Simulation summary

ordered LiBr0.75Cl0.25 [Pm-3m, No. 221] by PBE => formation energy referenced to the Fm-3m phases of LiCl and LiBr 10.42 meV atom⁻¹
Li4BrCl3 [Pm-3m] by LDA => formation energy referenced to the Fm-3m phases of LiCl and LiBr 14.55 meV atom⁻¹
Li2BrCl [P4/mmm] by PET-OMAD-S (machine-learned potential) => formation energy referenced to the Fm-3m phases of LiCl and LiBr 15.27 meV atom⁻¹